{"formula": "TaVMn4Ga2", "sg": "I4/mmm", "xc": "PBEsol+DMFT", "largest paramagnetic-state d-shell local moment at long times [μ_B]": 1.504, "largest instantaneous d-shell moment m_inst [μ_B]": 2.444, "effective mass enhancement": 3.146}
{"formula": "AlInSe2", "sg": "Cm", "xc": "GGA-PBEsol", "V/N [A^3/atom]": 22.6}